HSE06 predicts that a defect pair of Li at the Zn position and Sn at the Ga position in IGZO in P2/m, monoclinic (no cation disorder, net spin moment per supercell 1 μB in charge state +1 and 0 μB in charge state 0) has a (1+/0) donor level above the valence band of 0.22 eV and a donor ionization energy (1+/0) of 2.80 eV.
r2SCAN predicts that a Ga atom (bonded to 4 O; 3.87 Å from the defect) at interstitial H (charge -1; as a hydroxyl; nearest metals Ga at 2.4 Å, In at 2.5 Å, In at 2.8 Å, In at 3.0 Å and In at 3.6 Å) in amorphous phase of In-Ga-Zn-O with 3:2:1 cation stoichiometry (remark: such values missed their lab check; a learned potential made the glass; it may ionize in a larger cell; metals trap two of the electrons, and in HSE06 such forms are almost never as stable as charge +1) has a ⁷¹Ga quadrupolar coupling constant C_Q of 14.8 MHz and an EFG asymmetry parameter η of 0.20.
rev-vdW-DF2//r2SCAN+rVV10 gives the reaction MoCl4* → MoCl3* + Cl* (further dissociation; following MoCl5 → MoCl4* + Cl*; the grafted Mo is bonded to three Rh of the surface) on pristine Rh(111) surface (periodic surface cell, 0.99 nm²) (remark: not checked against measurements; its electronic state is in doubt; r2SCAN+rVV10's magnetism here may be an artefact) a forward reaction barrier, Ea,fwd of 0.30 eV and a barrier for the reverse reaction of 0.02 eV.
DD-PBE0 on HSE06 geometries predicts that a defect pair of Si at the Hf position and Zr at the Hf position in polar orthorhombic hafnium oxide in Pca2_1, orthorhombic (charge +1, spin 1/2, about C1 symmetry, nucleus: Hf with 7 O at 2.10 to 2.24 Å, 3.62 Å from the atom with the most spin) (remark: the electron may be partly the host's own; the isotropic part lacks core polarization) has a ¹⁷⁷Hf isotropic hyperfine parameter a_iso of -8.07 MHz and an axial part (A∥ − A_iso)/2 of the ¹⁷⁷Hf hyperfine tensor of 0.23 MHz.